KPdNb₃O₉(110) surface (Pnc2)
functional: DFT-r2SCAN
γ_surf: 0.88 J/m2

Ga₁₅AlSn₇SiO₄₀ (Pm)
functional: r2SCANh
formation energy from the elements: -2.03 eV atom⁻¹

(CO₂)(TeF₆) (P1̄), (011̄) surface plane
functional: r2SCAN+rVV10
γ_surf: 0.10 J/m2

CaZn(CO3)2 (Pmna)
functional: PBE0
calculated band gap: 6.49 eV